Calculated properties

RuCo4In2Ga in I4mm | BEEF-vdW | magnetic moment 0.5 Bohr magnetons per atom
B8 BaO(11-20) slab, d_slab = 7.5 Å | HSEsol | ionization potential (IP) 2.6 eV [experiment: BaO (Fm-3m): ionisation energy = 5 eV (photoemission threshold)]
Ti2MnFe(110) slab in P4/mmm, d_slab = 6.2 Å | DFT (PBEsol) | specific surface energy 2.8 J/m²
Nb2FeB2 in P4/mbm, Ni substituting for Fe, 1 in 6 | DFT (PBEsol) | unit-cell edge length a 5.828 angstrom | c-axis lattice parameter 3.265 angstrom | mean distance between the dopant and its 4 nearest neighbours 2.377 angstrom | ΔV/V (per-atom volumes) 0.013 %
SrTa4O11 in P6322, substitutional vanadium on the Ta site (site 2 of 2), 1/8 substitution | HSE06 hybrid DFT | unit-cell edge length a 6.300 angstrom | c-axis lattice parameter 12.16 angstrom | mean distance between the dopant and its 6 nearest neighbours 1.936 angstrom | ΔV/V (per-atom volumes) -0.797 %
fluorite-type PtAl2 in Fm-3m, substitutional Li on the Al site (Li_Al), 1/16 substitution | HSE06 hybrid DFT (remark: doubtful: it includes the strain energy of another functional's geometry) | substitution energy 1.0 eV
NiCu5 in Amm2, (010) surface, 3.8 Å film | MACE-MPA-0 (machine-learned potential) | specific surface energy 1.6 J/m²
Ca2RhPd3Ge4 in P-4m2, neutral Rh vacancy (V_Rh), 40-atom cell, chemical potentials of the pure elements | r2SCAN meta-GGA | formation energy 2.1 eV